Crystal	Case	Functional	Remark	Result
(NH2 + H)/AlN(10-10) (one Al-NH2 bond per top Al, one N-H bond per top N)	C atom (in C6H18N3Sn; bonded to 3 H and N; one of 6 alike) of the adsorbed product of the step N-H* + Sn(NMe2)4 → N-Sn(NMe2)3* + HNMe2, 1.08 nm⁻² coverage	PBEsol ΔSCF on r²SCAN+rVV10 geometries	not checked against measurements; the product may have lower forms	core-level C 1s binding-energy shift (relative to C bonded to 3 H and N in gaseous Sn(NMe2)4) -1.70 eV
gas-phase oxidative addition NbCp(CO)3 + CH4 → NbH(CH3)Cp(CO)3	-	ωB97X-D3(BJ)	-	activation entropy at 298 K and 1 bar (from separated reactants, singlet path) -140.9 J/(mol K); zero-point contribution to the activation enthalpy (from separated reactants, singlet path) -3.6 kJ/mol